1. In₃Al₂AsP₄ in Cm, #8: GFN1-xTB (tight binding) polycrystalline shear wave velocity 2.584 km s⁻¹, Debye temperature from elastic constants 298.4 K
2. CaLaCu₄Ge₄ in C2/m, #12, neutral Laᵢ, 30-atom cell: r²SCAN near-Fermi-level density of states (DOS, window half-width ≈ 0.4 eV) 0.265 states/eV per atom
3. GeSi₂ in P3m1, #156, Ga_Ge (next to 3 Ge and 1 Si), 1 in 12: DFT-LDA unit-cell edge length a 3.846 Å, unit-cell edge length c 19.21 Å, average nearest-neighbor distance at the 4-coordinate dopant site 2.389 Å, change in average atomic volume -0.011 %
4. HfSe₂ in C2/m, #12: PBE+D3(BJ) theoretical energy gap 0.24 eV; vs expt.: HfSe2 (P-3m1): band gap 1.1 eV
5. LiCrSSe in R3m, #160, neutral V_S, 28-atom cell, from the pure elements: WC (remark: doubtful: it includes the strain energy of another functional's geometry) energy of formation 3.32 eV
6. ZrNb3C2N2 in P3m1, (11-20) surface, 6.1 Å film: GGA-PBEsol electron work function 3.89 eV
7. TiZrNTe₂ in R3m, #160: PBE+D3(BJ) unit-cell edge length a 3.365 Å, unit-cell edge length c 29.54 Å, density 7.022 g cm⁻³, average distance from each atom to its closest neighbor 2.474 Å, average layer spacing d_avg 9.847 Å
8. GaAl₂ in Immm, #71: r²SCAN (remark: doubtful: it includes the strain energy of another functional's geometry) formation enthalpy 0.08 eV atom⁻¹
9. KLaTi₂O₆(100) surface in I-42m, #121, 8.2 Å film: r²SCAN conduction band minimum below the vacuum level 3.65 eV
10. rock-salt CsF(110) surface, 10.5 Å film: GGA-PBEsol average distance from each atom to its closest neighbor 2.863 Å, film thickness (nucleus to nucleus) 8.287 Å, shortest interatomic distance 2.819 Å
11. MnZnS2, (110) film, about 7 Å thick ({100} on the underlying cubic axes), with Mg for the outermost Mn: GGA-PBE (remark: doubtful) electron work function 4.17 eV
12. In₄Te₂SeS in Pm, #6: PBE+D3(BJ) density 5.427 g cm⁻³, average distance from each atom to its closest neighbor 2.669 Å, unit-cell edge length a 7.124 Å, b 4.157 Å, unit-cell edge length c 8.949 Å, β angle of the conventional unit cell 107.6 deg